First-principles data

Compound & Case & Method & Remark & ΔE_ads, reactive, from the gas phase (exothermic < 0) [eV] \\
\hline
Hf(NEtMe)4 adsorbed on Si(100)-(2×1), with one OH and one H on each dimer, and every OH on the same side of the row & coverage 0.42 per nm², reacted: HfC12H33N4 (with H from the surface, on O) & RPBE-D3//r2SCAN+rVV10 & not checked against measurements; other products may be lower & -2.23 \\
tBuCOOH adsorbed on dried amorphous SiO2, with strained, exposed Si and 1.4 free OH per nm² & coverage 0.69 per nm², reacted: split into C5H9O2 (on Si) and H (on O), 1 O-H bond opened & HSE06-D3//r2SCAN+rVV10 & the same calculation in r2SCAN+rVV10 missed its lab check; one small patch, and a learned potential made the glass; the surface is metastable, as it has a lower form; other products may be lower & -3.11 \\
ClF3 adsorbed on bare Ru(0001) & coverage 0.99 per nm², reacted: split into Cl (on Ru) and 3 × F (on Ru), 3 Cl-F bonds opened & r2SCAN+rVV10 & this method missed its lab check & -10.51 \\
SiMe3Cl adsorbed on bare α-Al2O3(0001) & coverage 0.73 per nm², reacted: split into SiC3H9 (on O) and Cl (on Al), 1 Si-Cl bond opened & ωB97M-V//r2SCAN+rVV10 & not checked against measurements; other products may be lower & -2.18 \\
acetic acid adsorbed on hydroxylated monoclinic HfO2(001), with 7.6 bridging OH per nm² & coverage 0.95 per nm², reacted: split into C2H3O2 (on Hf) and H (on O), 1 O-H bond opened & ωB97M-V//r2SCAN+rVV10 & not checked against measurements; other products may be lower & -1.71 \\
SiH2Cl2 adsorbed on fluorinated β-Ga2O3(010), with 2.9 terminal F and 8.7 bridging F per nm² & coverage 0.73 per nm², reacted: split into SiH2FCl (with F from the surface, unbound) and Cl (on Ga), 1 Si-Cl bond opened & rev-vdW-DF2//r2SCAN+rVV10 & not checked against measurements; the surface is metastable, as it has a lower form; other products may be lower & -0.96 \\
AsH3 on the bare RuAl(110) surface & coverage 1.00 per nm², reacted: split into AsH (on Al and Ru) and 2 × H (on Ru), 2 As-H bonds opened & vdW-DF2 & the same calculation in r2SCAN+rVV10 missed its lab check; other products may be lower & -2.13 \\
H2S adsorbed on bare Ge(111), with adatoms and rest atoms (2×2) & coverage 0.60 per nm², reacted: split into SH (on Ge) and H (on Ge), 1 S-H bond opened & ωB97M-V//r2SCAN+rVV10 & the same calculation in r2SCAN+rVV10 missed its lab check; other products may be lower & -2.13 \\